Computed values

DFT (PBEsol) predicts that the (0 0 1) surface of ZrTaSi (I4/mmm) (d_slab = 14.6 Å) has a surface formation energy of 1.99 J/m^2. SevenNet-l3i5 (machine-learned potential) gives Sc8Ir2CuAu3In2 (Pm) a B0 of 90 GPa.